4H-silicon carbide, Ta_i center, N↑ − N↓ equivalent to 1 μB at q = 0 and 0 μB at q = -1 by DD-r2SCAN (remark: such values missed their lab check) → Franck–Condon energy E_FC in final charge state 0, from the ground-state geometry of initial charge state -1 0.42 eV, Huang–Rhys factor in charge state 0, starting from the geometry of charge state -1 7.6, effective phonon energy ħΩ in charge state 0, along the 0/-1 configuration coordinate 49 meV, Franck–Condon energy E_FC in final charge state -1, from the ground-state geometry of initial charge state 0 0.38 eV, Huang–Rhys factor in charge state -1, starting from the geometry of charge state 0 6.5, effective phonon energy ħΩ in charge state -1, along the 0/-1 configuration coordinate 51 meV
baddeleyite (zirconium dioxide), F_i center, M_tot = 1 μ_B at q = 0, M_tot = 0 μ_B at q = -1, metastable state at q = 0 by HSE06 (remark: from an extrapolated curve; such values missed their lab check) → Franck–Condon energy E_FC in final charge state 0, from the ground-state geometry of initial charge state -1 1.39 eV, Huang–Rhys factor in charge state 0, starting from the geometry of charge state -1 34
wurtzite AlN (P63mc), C on N's site, net spin 2 μB at charge +1 and 1 μB at charge 0 by DD-r2SCAN (remark: such values missed their lab check) → Franck–Condon energy E_FC in final charge state +1, from the ground-state geometry of initial charge state 0 0.79 eV, Huang–Rhys factor in charge state +1, starting from the geometry of charge state 0 14, effective phonon energy ħΩ in charge state +1, along the +1/0 configuration coordinate 50 meV, Franck–Condon energy E_FC in final charge state 0, from the ground-state geometry of initial charge state +1 0.90 eV, Huang–Rhys factor in charge state 0, starting from the geometry of charge state +1 14, effective phonon energy ħΩ in charge state 0, along the +1/0 configuration coordinate 57 meV
zinc-blende InP (F-43m), interstitial Co by HSE06 (remark: a lower state may be missing; unreliable, as a larger cell changes the relaxation energy greatly; this method missed its lab check on levels) → Franck–Condon relaxation energy on electron trapping by the +2 charge state 0.17 eV, mean phonon energy ħω for electron capture at q = +2 32 meV